First-principles data

Calculations on a two-dimensional (2D) nanosheet of GaTe [R3m] (1L) with LDA yield a cleaving energy of 0.16 J/m2. With r²SCAN+D3(BJ), we obtain for a sheet of ZrTe5 [Cmcm] (2 layers) (remark: doubtful) a cleaving energy of 0.28 J/m2. Calculations on a two-dimensional (2D) nanosheet of SnPbO2 [P4/nmm] (4-layer slab) with rev-vdW-DF2 yield a cleaving energy of 0.40 J/m2. With PBE+D3(BJ), we obtain for a two-dimensional (2D) nanosheet of CdTeMoO6 [P-421m] (2-layer slab) a cleaving energy of 0.53 J/m2. With PBE+D3(BJ), we obtain for a two-dimensional (2D) nanosheet of PtSeTe [P3m1] (2-layer slab) a cleaving energy of 0.87 J/m2. Calculations on a two-dimensional (2D) nanosheet of SnVS2Se2 [Pm] (2-layer slab) with PBE+D3(BJ) yield a cleaving energy of 0.45 J/m2. With SevenNet-0+D3(BJ) (machine-learned potential), we obtain for a sheet of MoSTe [P-3m1] (3 layers) a cleaving energy of 0.65 J/m2. With PBE+D3(BJ), we obtain for a sheet of Li3AuH4O4 [Cm] (1 layer) a cleaving energy of 1.15 J/m2. Calculations on a sheet of InScTe3 [Cm] (3 layers) with PBE+D3(BJ) yield a cleaving energy of 0.46 J/m2. With PBE+D3(BJ), we obtain for a sheet of ZrSnSe4 [P2/m] (2 layers) a cleaving energy of 0.41 J/m2. With PBE+D3(BJ), we obtain for a sheet of ZrTe2 [P-3m1] (1 layer) a cleaving energy of 0.57 J/m2. Calculations on a sheet of alpha-AgF2 [Pbca] (2 layers) with LDA yield a cleaving energy of 0.68 J/m2. Calculations on a two-dimensional (2D) nanosheet of Sn2S3Se [Pm] (3-layer slab) with PBE+D3(BJ) yield a cleaving energy of 0.33 J/m2. With LDA, we obtain for a sheet of alpha-SnO [P4/nmm] (3 layers) a cleaving energy of 0.57 J/m2. Calculations on a two-dimensional (2D) nanosheet of MoWSe4 [Pmma] (1L) with PBE+D3(BJ) yield a cleaving energy of 0.57 J/m2. With PBE+D3(BJ), we obtain for a two-dimensional (2D) nanosheet of rhombohedral BiI3 [R-3] (1L) a cleaving energy of 0.21 J/m2.